Calculated properties

compound; space group; case; theory; calculated band gap E_g [eV]
N6PVZn4; Cm; -; HSE06; 2.5
YZn5; P6/mmm; -; HSE06; 0.0
sodium monoxide; P42/mnm; -; HISS; 3.3
Al5As3P2; Cm; at 6 GPa; HSE06; 2.0